{"compound": "amorphous In-Zn oxide (In:Zn = 1:1)", "system": "O atom (bonded to 4 In; 3.97 Å from the defect) at an O vacancy with one H 2.3 Å away (charge -1; as H on metal; the missing O was bonded to 1 In and 3 Zn; the metals nearest to the vacant site are In at 1.9 Å, Zn at 2.0 Å, Zn at 2.2 Å, Zn at 2.2 Å and In at 3.0 Å)", "method": "r2SCAN", "remark": "such values missed their lab check; a learned potential made the glass; it may ionize in a larger cell; metals trap two of the electrons, and in HSE06 such forms are almost never as stable as charge +1", "quadrupole coupling C_Q of ¹⁷O [MHz]": 2.36, "field-gradient asymmetry η": 0.64}
{"compound": "a-GaZnO (Ga:Zn = 1:5)", "system": "O atom (bonded to 1 Ga and 2 Zn; 3.01 Å from the defect) at an O vacancy holding one H (charge +1; as H on metal; the missing O was bonded to 1 Ga and 3 Zn; nearest metals Zn at 1.7 Å, Zn at 2.1 Å, Zn at 2.2 Å, Ga at 3.0 Å and Zn at 3.4 Å)", "method": "r2SCAN", "remark": "not checked against measurements; a learned potential made the glass; without the cell's charged background, about 0.2 eV higher per unit of positive charge; with the core hole its sign may differ", "initial-state O 1s binding-energy shift (relative to its element's mean in the defect-free film) [eV]": -0.12, "initial-state O 1s binding-energy shift (relative to the same atom without the defect) [eV]": 0.17}
{"compound": "a-InGaO (In:Ga = 3:1)", "system": "O atom (bonded to 4 In; 3.34 Å from the defect) at an O vacancy (charge 0; the missing O was bonded to 4 In; nearest metals In at 1.5 Å, In at 2.2 Å, In at 2.2 Å, In at 2.5 Å and In at 3.7 Å)", "method": "LAK on r2SCAN geometries", "remark": "such values missed their lab check; a learned potential made the glass", "quadrupole coupling C_Q of ¹⁷O [MHz]": -2.46}
{"compound": "rearranged form of amorphous HfO2 with F, then modified (O replaced by 2 F: 2.5 per nm²)", "system": "recoil ejection of HfF4 from the surface, kick along the outward normal to the group HfF4 as a whole with ligands that it shared with its neighbours, which has 1 Hf-F, 1 Hf-O and 3 F-Hf bonds to the surface and whose Hf lies 1.86 Å below the highest atom, 1.19 nm² cell at 0 K, one trajectory after a recoil of 9.157 eV", "method": "r2SCAN molecular dynamics", "remark": "may be off, as the trajectory didn't conserve energy well; a learned potential made the glass", "largest displacement in the slab (as the HfF4 comes clear) [Å]": 2.53}
{"compound": "V_Al near the interface of coherently strained Al0.25Ga0.75N on GaN(0001)", "system": "Ga-polar (0001) GaN/Al0.25Ga0.75N interface 1, 4.2 Å into the Al0.25Ga0.75N, site with 4 N bonds", "method": "r2SCAN", "remark": "one site in one model; the same calculation in HSE06 missed its lab check", "effective correlation energy U (charge -1) [eV]": 0.38, "effective correlation energy U (charge -2) [eV]": 0.30}
{"compound": "ordered Mg0.25Zn0.75Se", "space_group": "P-43m", "system": "C replacing Zn, alloy with ordered site occupancies", "method": "r2SCAN", "remark": "the spin is unsure", "local moment on the C atom (charge +1, in its PAW sphere) [μB]": 0.40, "local moment on the C atom (charge -1, in its PAW sphere) [μB]": 0.44, "local moment on the C atom (charge -2, in its PAW sphere) [μB]": 0.63, "local moment on the C atom (charge -3, in its PAW sphere) [μB]": 0.31}
{"compound": "amorphous InGaZnO4 (cooled at 270 K/ps)", "system": "In atom (bonded to 5 O; 2.68 Å from the defect) at two interstitial H from a split H2 (charge 0; as one H on metal and a hydroxyl; the metals nearest to either H are Zn at 1.7 Å, In at 2.1 Å, Zn at 2.5 Å, Zn at 2.5 Å and In at 2.7 Å)", "method": "HSE06 on r2SCAN geometries", "remark": "such values missed their lab check, which had only other elements; a learned potential made the glass; the sign means little, as η is near 1", "quadrupole coupling C_Q of ¹¹⁵In [MHz]": -381}
{"compound": "pristine Ru(0001)", "system": "Cl atom (bonded to Al, and to Ru of the surface; one of 2 alike) of intact adsorbed AlMeCl2, at a coverage of 0.99/nm²", "method": "r2SCAN ΔSCF on r2SCAN+rVV10 geometries", "remark": "not checked against measurements; at best metastable, as a reacted form is lower", "core-level Cl 2p3/2 binding-energy shift (relative to Cl bonded to Al in gaseous AlMeCl2, after adding the adsorbate-free surface's work function) [eV]": -2.20, "initial-state part of the Cl 2p3/2 shift (relative to Cl bonded to Al in gaseous AlMeCl2, after adding the adsorbate-free surface's work function) [eV]": 0.86, "final-state (screening) part of the Cl 2p3/2 shift (relative to Cl bonded to Al in gaseous AlMeCl2, after adding the adsorbate-free surface's work function) [eV]": -3.06}